Calculated properties

formula	space group	system	functional	remark	result
GaAlNSb	P3m1	-	PET-OMAD-S (machine-learned potential)	doubtful: the cell is unstable against strain in DFT	c11 159.9 GPa; c12 79.27 GPa; c13 26.90 GPa; c33 98.42 GPa; c44 -40.19 GPa
Hf4ZrSe10	-	sheet, +1.5% biaxial strain in its plane	HISS+SOC	-	theoretical direct band gap 2.362 eV
NaCuCdS2	P3m1	at 6 GPa	PBEsol	-	volume per atom 18 A^3/atom
orthorhombic Co1 Ni1 Sc6	Cmmm, no. 65	-	PBEsol	doubtful	magnetic moment per atom 0.1 μB per atom
orthorhombic Co4 Pd3 Ru1	Immm, no. 71	-	r2SCAN	-	magnetic moment per atom 1.4 μB per atom
NiAs-type PtSb	P6_3/mmc, no. 194	-	WC	-	electronic density of states near the Fermi level (within about 0.2 eV) 0.476 states/eV per atom; avg. Fermi velocity v_F 7.425 10⁵ m/s
Mo3Au5	Pmm2	-	r2SCAN-L	-	electronic density of states near the Fermi level (within about 0.2 eV) 0.494 states/eV per atom
rhombohedral Al7 As4 Sb3	R3, no. 146	-	SevenNet-l3i5 (machine-learned potential)	-	E_f -0.3 eV atom⁻¹
monoclinic Ca1 O2 Zn1	P2_1/m, no. 11	at 2 gigapascals	r2SCAN	doubtful: a label or description may not fit the structure that was computed	a-axis lattice constant 3.357 angstrom; lattice constant b 4.656 angstrom; c-axis lattice parameter 6.606 angstrom
tetragonal C1 Ga2 Hf6	P4/mmm, no. 123	lattice parameters set to Ti6Ga2C values	AM05	-	electronic density of states near the Fermi level (within about 0.2 eV) 0.603 states/eV per atom
C10H6Tl2F4N4	C2/m	at 3 GPa	HSE06+D3(BJ)	-	softest optical mode frequency at q = 0 (negative if unstable) 24.41 cm^-1
Zr2Sn	Pnma	-	r2SCAN	-	theoretical electronic band gap 0.0 eV